First-principles data

CaCoSi2O6 [C2/c], -1% uniaxial strain along [010] / MACE-MPA-0 (machine-learned potential) / strain energy: 0.410 meV/atom / stress along the uniaxial loading direction (positive for tension): -1.125 GPa
InHgO [Cmme, No. 67] / DFT (PBEsol) / electronic density of states near the Fermi level (within about 0.4 eV): 0.351 states/eV per atom / highest Γ-point phonon frequency of the simulation cell: 451.1 cm^-1
SnO, sheet / DFT (PBE) / VBM depth below vacuum: 5.33 eV
ordered In<sub>0.5</sub>Al<sub>0.5</sub>P [P-4m2, No. 115], -3% strain along the [001] axis, no transverse cell relaxation / DFT (PBEsol) / average distance from each atom to its closest neighbor: 2.396 Å / smallest first-neighbour distance of phosphorus: 2.361 Å / longest P–X distance (X = first-shell neighbor): 2.503 Å
Ge3Si3N8 [C2], +2% biaxial strain in the (010) plane / LAK (remark: doubtful) / hole conductivity effective mass (directional harmonic mean): 1.458 m0
WS<sub>2</sub> (tungsten disulphide), 2D form / rev-vdW-DF2 (remark: without LO-TO splitting) / highest-frequency Γ mode without LO–TO splitting: 432 cm^-1
Si<sub>8</sub>Ge<sub>7</sub>C [F-43m, No. 216], biaxially strained by +2% in the (001) plane / r2SCAN meta-GGA / electronic density of states near the Fermi level (within about 0.4 eV): 0.072 states/eV per atom
HfNb<sub>7</sub>N<sub>8</sub> [Cmmm, No. 65] / PET-OMAD-S (machine-learned potential) / ΔH<sub>f</sub>: -1.28 eV/atom